Al2PAs [P-4m2, no. 115], on the lattice of Ga2PAs / PBE / average distance from each atom to its closest neighbor: 2.421 Å / average nearest-neighbor distance at the 4-coordinate Al site: 2.436 Å
Pb2ZrSnO6 [P4/mmm] / PBE (remark: doubtful) / directional harmonic mean hole mass ⟨1/m_h*⟩⁻¹: 0.482 m_0
β-yttrium pyrosilicate / HSE06@PBE / calculated bandgap energy: 6.69 eV
HfSeO, ultrathin sheet / PBE (remark: doubtful) / electron affinity χ: 2.51 eV
CuBrCl, ultrathin sheet / r2SCAN / largest single-site spin moment (m_max): 0.514 μB
TaNb3As2N2 [Pmm2, no. 25] / PBEsol / DOS within ~0.2 eV of E_F: 0.211 states/eV per atom
La2ScTiO6 [P4/mmm, no. 123], at 6 GPa / PBEsol (remark: doubtful) / largest single-site spin moment (m_max): 0.000 μB
germanium diselenide (GeSe2) [P3221, no. 154] / PBE+D3(BJ) / electron effective mass: 0.45 m_0
InGaTe2 [P3m1, no. 156] / LDA (remark: doubtful: the gap is so narrow that the bands may be crossed or inverted) / calculated minimum direct energy gap: 0.177 eV
Ag3Cu2NiSn2 [Pmm2], -0.5% biaxial strain in the (010) plane / LDA / volume: 15.4 Å3/atom
ScB2N3 [Fmm2, no. 42] / r²SCAN+rVV10 / electron effective mass: 0.53 m_0
SnGeC8 [R3m, no. 160] / rev-vdW-DF2 / volume: 8.9 Å3/atom